DFT results

Compound & System & Functional & Remark & Fermi level above the amorphous Si$_3$N$_4$ VBM at which charge states +2 and +1 have equal formation energy [eV] \\
\hline
an O vacancy near the interface of SiO2 on Si3N4 & 1.4 Å into the amorphous SiO2 from interface 2, at a site bonded to 2 Si & TASK & one site in one model; a metastable level in HSE06; the same calculation in HSE06 missed its lab check & 0.18 \\